HfO2 (Pca21), Si on Hf's site next to Ti on Hf's site, charge -3, spin 3/2, about C1 symmetry, nucleus: Ti with 7 O at 2.19 to 2.40 Å, part of the defect and with the most spin
functional: HSE06
remark: transition-metal guests' couplings missed their lab check; a state with opposed spins is lower; the ground state is unsure; much of the isotropic part may be the PAW potential's error; the electron may be partly the host's own; the orbital term is left out, and may be large
smallest-magnitude principal value of the ⁴⁷Ti hyperfine tensor: 24.3 MHz
⁴⁷Ti principal hyperfine coupling constant (intermediate in magnitude): 28.3 MHz
⁴⁷Ti principal hyperfine coupling constant (largest in magnitude): 29.9 MHz
core-polarization contribution to the ⁴⁷Ti isotropic hyperfine coupling: 34.3 MHz

rutile O2Ti, Tc_Ti, charge +1, spin 1, about C2 symmetry, nucleus: Ti with 6 O at 1.88 to 2.03 Å, 3.01 Å from the atom with the most spin, mean of 2 alike
functional: HSE06
remark: hardly checked against measurements for such a metal
smallest-magnitude principal value of the ⁴⁷Ti hyperfine tensor: -4.18 MHz
⁴⁷Ti principal hyperfine coupling constant (intermediate in magnitude): -4.68 MHz
⁴⁷Ti principal hyperfine coupling constant (largest in magnitude): -5.63 MHz
core-polarization contribution to the ⁴⁷Ti isotropic hyperfine coupling: 0.13 MHz